A Ga atom (bonded to 4 O; 3.86 Å from the defect) at an O vacancy (charge +2; the missing O was bonded to 4 In; nearest metals In at 2.3 Å, In at 2.3 Å, In at 2.5 Å, In at 3.0 Å and In at 3.2 Å) in a-InGaO (In:Ga = 3:1) was studied in LAK on r²SCAN geometries (remark: such values missed their lab check; a learned potential made the glass; includes a lasting rearrangement of the glass), where its ⁷¹Ga quadrupole coupling constant (C_Q) equals 19.1 MHz.
Within HSE06 on r²SCAN geometries, a Ga atom (neighbours O at 1.91, 1.92, 2.01 and 2.03 Å; H at 1.61 Å; nearest metal Ga at 2.93 Å; 1.61 Å from the defect) at an O vacancy holding two H (charge +2; as one H on metal and a hydroxyl; the missing O was bonded to 3 Ga; nearest metals Ga at 1.6 Å, Ga at 2.1 Å, Ga at 2.7 Å, Ga at 2.9 Å and In at 3.4 Å) in amorphous InGaZnO4 quenched at 3 K/ps (remark: such values missed their lab check; a learned potential made the glass; includes a lasting rearrangement of the glass) is found to have a ⁷¹Ga quadrupole coupling constant (C_Q) of -25.0 MHz and a η (EFG) of 0.51.
A Ga atom (bonded to 4 O at 1.82 to 1.89 Å) in amorphous In-Ga-Zn oxide (In:Ga:Zn = 4:2:3) (defect-free, quenched sample 6) was studied in r²SCAN with semicore states (remark: such values missed their lab check; a learned potential made the glass), where its ⁷¹Ga quadrupole coupling constant (C_Q) equals 19.4 MHz.
Within r²SCAN, a Ga atom (bonded to 5 O at 1.86 to 2.07 Å) in amorphous In-Ga-Zn-O (In:Ga:Zn = 1:3:2) (non-defective cell, melt-quench realization 2) (remark: such values missed their lab check; a learned potential made the glass) is found to have a ⁷¹Ga quadrupole coupling constant (C_Q) of 11.5 MHz and a η (EFG) of 0.14.
Within LAK on r²SCAN geometries, a Ga atom (bonded to 4 O; to 5 O without the defect; 2.71 Å from the defect) at an O vacancy (charge +2; the missing O was bonded to 3 Ga; nearest metals Ga at 2.3 Å, Ga at 2.4 Å, Ga at 2.7 Å, Ga at 3.0 Å and Ga at 3.3 Å) in amorphous Ga2O3 (remark: such values missed their lab check; a learned potential made the glass; the sign means little, as η is near 1) is found to have a ⁷¹Ga quadrupole coupling constant (C_Q) of 38.3 MHz.
Within LAK on r²SCAN geometries, a Ga atom (bonded to 4 O at 1.82 to 1.87 Å) in amorphous In-Ga-Zn-O (In:Ga:Zn = 2:2:1) (non-defective cell, melt-quench realization 2) (remark: such values missed their lab check; a learned potential made the glass) is found to have a ⁷¹Ga quadrupole coupling constant (C_Q) of -15.0 MHz.
Within LAK on r²SCAN geometries, a Ga atom (bonded to 4 O; 3.79 Å from the defect) at interstitial H (charge +1; as a hydroxyl; nearest metals Ga at 2.4 Å, In at 2.6 Å, In at 2.6 Å, In at 2.9 Å and In at 3.2 Å) in a-InGaO (In:Ga = 1:1) (remark: such values missed their lab check; a learned potential made the glass) is found to have a ⁷¹Ga quadrupole coupling constant (C_Q) of -25.1 MHz.
Within HSE06 on r²SCAN geometries, a Ga atom (bonded to 4 O at 1.82 to 1.85 Å) in a-GaZnO (Ga:Zn = 5:1) (non-defective cell, melt-quench realization 2) (remark: such values missed their lab check; a learned potential made the glass) is found to have a ⁷¹Ga quadrupole coupling constant (C_Q) of 12.2 MHz.
A Ga atom (bonded to 5 O; 3.74 Å from the defect) at an O vacancy holding one H (charge +1; as H on metal; the missing O was bonded to 1 In, 2 Ga and 1 Zn; nearest metals Ga at 1.8 Å, In at 2.0 Å, Ga at 2.5 Å, Zn at 2.6 Å and Ga at 3.7 Å) in amorphous In-Ga-Zn-O (In:Ga:Zn = 1:2:1) was studied in r²SCAN (remark: such values missed their lab check; a learned potential made the glass), where its ⁷¹Ga quadrupole coupling constant (C_Q) equals -13.5 MHz and its η (EFG) equals 0.69.
A Ga atom (bonded to 4 O at 1.83 to 1.95 Å) in amorphous In-Ga-Zn-O (In:Ga:Zn = 1:1:2) (non-defective cell, melt-quench realization 3) was studied in HSE06 on r²SCAN geometries (remark: such values missed their lab check; a learned potential made the glass), where its ⁷¹Ga quadrupole coupling constant (C_Q) equals -28.2 MHz.
Within r²SCAN with semicore states, a Ga atom (bonded to 4 O at 1.78 to 1.91 Å) in amorphous In-Ga-Zn-O (In:Ga:Zn = 2:1:1) (non-defective cell, melt-quench realization 7) (remark: such values missed their lab check; a learned potential made the glass; the sign means little, as η is near 1) is found to have a ⁷¹Ga quadrupole coupling constant (C_Q) of -18.6 MHz.
Within HSE06 on r²SCAN geometries, a Ga atom (bonded to 4 O; 2.49 Å from the defect) at interstitial H (charge -1; as H on metal; nearest metals Ga at 1.6 Å, Zn at 1.7 Å, Ga at 2.5 Å, Ga at 3.0 Å and In at 3.0 Å) in amorphous In-Ga-Zn oxide (In:Ga:Zn = 2:3:1) (remark: such values missed their lab check; a learned potential made the glass; usually not the lowest form at this charge; includes a lasting rearrangement of the glass; the sign means little, as η is near 1) is found to have a ⁷¹Ga quadrupole coupling constant (C_Q) of -21.6 MHz.